Computed values

Calculations on CuPSe$_{2}$ in P2$_{1}$/c with r2SCAN meta-GGA yield an ε$_{∞}$ (r2SCAN) of 9.65.

Calculations on Sr$_{3}$AlB$_{3}$O$_{9}$ in R$\bar{3}$ with r2SCAN meta-GGA yield an ε$_{∞}$ (r2SCAN) of 3.02.

With r2SCAN meta-GGA, we obtain for TiHfCa$_{2}$O$_{6}$ in P2$_{1}$/c an ε$_{∞}$ (r2SCAN) of 4.76.

With r2SCAN meta-GGA, we obtain for MgGa2Te4 in I-4 an ε$_{∞}$ (r2SCAN) of 7.58.